Computed values

When HfNi6Al in Amm2, orthorhombic is calculated with DFT-r2SCAN, the ΔHf is -0.44 eV/atom.
When Sc2Ge3S3Te3 in R3m, rhombohedral is calculated with MS1 (remark: doubtful: it includes the strain energy of another functional's geometry), the ΔHf is -0.67 eV/atom.
When SrHOBr in P63mc, hexagonal is calculated with DFT-r2SCAN, the ΔHf is -2.26 eV/atom.
When W2N3Br3 in Pm, monoclinic is calculated with r2SCAN+rVV10, the ΔHf is -0.34 eV/atom.
We ran DFT-r2SCAN on Fe6Ga2N in P4/mmm (remark: doubtful) and found that its ΔHf is -0.10 eV/atom.
We ran DFT-r2SCAN on AgAlGeO4 in I-4, tetragonal and found that its ΔHf is -1.95 eV/atom.
We ran DFT-HSE06 on Ni6HfGe4 in P-6m2, hexagonal and found that its ΔHf is -0.45 eV/atom.
When HgIn4As4Te in R3m, rhombohedral is calculated with SOGGA, the ΔHf is -0.13 eV/atom.